Simulation summary

- substitutional Cl at the O site in low-density amorphous InGaZnO4 (ρ = 5.53 g/cm³): HISS (remark: a learned potential made the glass; not checked against measurements; the sites that gave a value needn't be typical) SD over sites of the energy of incorporation from ½Cl2 into an existing oxygen vacancy (charge 0 before, +1 after, Fermi level at the conduction band edge) 0.55 eV, SD over sites of the energy of incorporation from ½Cl2 into an existing oxygen vacancy (charge +2 before, +1 after, Fermi level at the conduction band edge) 0.67 eV
- O-site N dopant in amorphous InGaZnO (In/Ga/Zn = 3/1/1): r²SCAN (remark: a learned potential made the glass; not checked against measurements, and a related check on crystals missed) SD over sites of the energy of incorporation from ½N2 into an existing oxygen vacancy (charge 0 before, -1 after, Fermi level at the conduction band edge) 0.59 eV
- substitutional N on the O site in amorphous Ga-Zn-O (Ga:Zn = 1:5): HSE06 (remark: a learned potential made the glass; not checked against measurements, and a related check on crystals missed) SD over sites of the energy of incorporation from ½N2 into an existing oxygen vacancy (charge 0 before, -1 after, Fermi level at the conduction band edge) 0.47 eV, SD over sites of the energy of incorporation from ½N2 into an existing oxygen vacancy (charge +2 before, -1 after, Fermi level at the conduction band edge) 0.85 eV
- substitutional N on the O site in amorphous In-Ga-O (In:Ga = 3:1): r²SCAN (remark: a learned potential made the glass; not checked against measurements, and a related check on crystals missed; the sites that gave a value needn't be typical) SD over sites of the energy of incorporation from ½N2 into an existing oxygen vacancy (charge 0 before, -1 after, Fermi level at the conduction band edge) 0.39 eV